At the binary-encounter-Bethe (BEB) theory on Hartree-Fock orbitals with an ωB97M-V threshold level, gaseous SiHClI2 (name: chlorodiiodosilane) (remark: not checked against measurements) shows a total electron-impact ionization cross section at 70 eV of 16.0 Å², a total electron-impact ionization cross section at 100 eV of 14.8 Å², a total electron-impact ionization cross section at 200 eV of 10.9 Å², a total electron-impact ionization cross section at 500 eV of 6.00 Å² and a total electron-impact ionization cross section at 1000 eV of 3.55 Å².

According to optB88-vdW//rev-vdW-DF2, the reaction Mo(CH2CHCH2)(Cp)* → Mo(CH2CHCH2)* + (Cp)* on Mo(321) (remark: this method puts whole depositions too far uphill) has a reaction energy (each species adsorbed separately) of -0.38 eV.

At the r2SCAN meta-GGA level, a suspended (110)-oriented film, 2.24 nm in thickness, of wolfram [Im-3m] (10-layer slab at 300 K, current in the [001] direction) (remark: not checked against measurements) shows a ballistic conductance per width (Fermi level shifted by -0.2 eV) of 27.6 G₀/nm, a ballistic conductance per width (Fermi level shifted by -0.1 eV) of 27.8 G₀/nm, a ballistic conductance per width (Fermi level shifted by +0.1 eV) of 30.8 G₀/nm and a ballistic conductance per width (Fermi level shifted by +0.2 eV) of 32.5 G₀/nm.

According to scalar-relativistic MP2, the Y–Tl pair (neutral atoms, isolated) (lowest electronic state found, head-on collision, vs. center-of-mass energy) (remark: not checked against measurements) has a distance of closest approach (at 300 eV) of 0.982 Å, a distance of closest approach (at 1000 eV) of 0.733 Å and a distance of closest approach (at 3000 eV) of 0.532 Å.

According to PBE0-D3(BJ), the gas-phase reaction GeH3(vinyl) → GeH2 + C2H4 has a magnitude of the transition state's imaginary frequency of 1108 cm-1, a Ge-H distance in the transition state (breaking bond) of 1.577 Å, a Ge-C distance in the transition state (breaking bond) of 2.158 Å and a C-H distance in the transition state (forming bond) of 1.488 Å.

At the rev-vdW-DF2 level, the reaction CH3* → CH2* + H* on Al-terminated RuAl(100) precovered with 5.6 CH3 per nm² (1.07 nm² cell) (remark: this method missed its lab check on clean surfaces' barriers; the layer rearranges into a higher form than its reference, and a lower one may exist) shows an activation barrier from the adsorbed reactant of 1.67 eV.

At the r2SCAN+rVV10 level, Ta adatom on free-standing 1H-WS₂ monolayer with a WS_3 vacancy cut from the upper face, one W removed with three of its S neighbours (where the adatom comes to rest from above, 2D periodic sheet model with 77 atoms) shows a highest filled level relative to the vacuum (on the atom's side) of -5.42 eV and a lowest empty level relative to the vacuum (on the atom's side) of -5.09 eV.

At the PBEsol on rescaled r2SCAN geometries level, a free-standing 1.24 nm diameter [0001] nanowire of Os [P63/mmc] (37 atoms per repeat) (remark: functionals differ widely on its moments) shows a density of states at the Fermi level of 1.34 states/(eV atom).

According to ωB97X-D3(BJ), the gas-phase oxidative addition Pt(CH3)2(cod) + NH3 → PtH(CH3)2(NH2)(cod) (cod: 1,5-cyclooctadiene) (remark: the path may end in a higher isomer of the product) has a N-H distance (broken bond, in the product) of 3.71 Å, a N-H Mayer bond order (broken bond, in the product) of 0.08, a Pt-N distance (new bond in the product) of 2.13 Å, a Pt-N Mayer bond order (new bond in the product) of 0.74, a Pt-H distance (new bond in the product) of 1.59 Å and a Pt-H Mayer bond order (new bond in the product) of 0.80.

At the ωB97M-V//ωB97X-D3(BJ) level, the gas-phase ion-pair formation e⁻ + AgCl(N2) → Ag(N2)⁺ + Cl⁻ + e⁻ (remark: not checked against measurements) shows a thermochemical threshold energy at 0 K of 6.89 eV.

At the ωB97X-D3(BJ) level, gaseous GeHCl2⁻ (singlet, anion of: dichlorogermyl radical) shows a Hirshfeld charge on the Ge atom of -0.07 e, a Hirshfeld charge on the H atom of -0.15 e and a Hirshfeld charge on each Cl atom of -0.39 e.

At the ωB97M-V//r2SCAN+rVV10 level, the reaction O-H* + HfI4 → O-HfI3* + HI at a full inhibitor layer of acetylacetone (enol) (bound by Hacac + OH* → C5H7O2* + H2O; 3.3 per nm²), less one molecule per cell, on a-HfO₂ slab with 6.7 surface OH per nm² (A = 1.19 nm² per cell) (remark: not checked against measurements; an unconfirmed saddle; one patch of a glass that a learned potential made) shows a transition-state energy (relative to the separated reactants) of -0.52 eV, an activation barrier (from the adsorbed state) of 1.36 eV and a shift of the transition-state energy by the inhibitor (inhibited less uninhibited surface, each at its best site) of 1.73 eV.

According to optB88-vdW//rev-vdW-DF2, the reaction Cu(P(CH3)3)Cp(g) → Cu(s) + P(CH3)3(g) + 5/2 C2H2(g) (remark: this method missed its lab check, putting depositions too far uphill) has an electronic reaction energy of 4.72 eV, a reaction free energy with each gas at 1 bar (200 °C) of 2.60 eV, a reaction free energy with each gas at 1 bar (300 °C) of 2.21 eV and a reaction free energy with each gas at 1 bar (400 °C) of 1.82 eV.

According to B3LYP-D4/C-PCM, the third intermediate in the aqueous cleavage of the Si-Si bond of SiH2F-SiH3 (a cluster model of silicon) by F⁻ (3 further explicit waters, etchant at 1 mol/L, associative path; at this point: with the bond broken and a new group on the center) has a Si-Si distance (bond to the leaving group) of 5.689 Å, a Si-O distance (new bond) of 1.942 Å and an angle between the new bond and the bond to the leaving group of 41 degrees.

At the spin-polarized r2SCAN+rVV10 on geometries relaxed without spin level, a shorted PbTiO₃-based FeCAP (P4mm phase, (001) orientation) with V(001) electrodes (16 cation planes thick, ending in TiO2 below and PbO above, bcc V strained to fit the film, abrupt single-domain model, at the bottom electrode) (remark: the same calculation in r2SCAN+rVV10 missed its lab check; the electrode is strained by up to 7.9%; carriers spilled into the film in r2SCAN+rVV10, so barriers and fields reflect a pinned band edge, not the interface; sensitive to the k-mesh; includes any change in the interface's bonding) shows a change in the electron barrier on polarization switching (pointing away from the electrode minus toward it) of 0.18 eV.

According to DD-PBE0 on r2SCAN geometries, an extra In atom in amorphous SiO2 (charge +1, Fermi level at mid-gap, mean over cells' lowest sites) (remark: not checked against measurements; a learned potential made the glass) has a solution energy (against a free In atom) of -2.33 eV.